Simulation summary

Q: What does PBEsol at r²SCAN's lattice give for Sb_Si–C_i in diamond cubic Si [Fd-3m] (q = -1, point group Cs)?
A: The C–Si separation averaged over 3 neighbours of the defect's carbon atom (64-site supercell, single-k-point sampling) is 1.790 angstrom.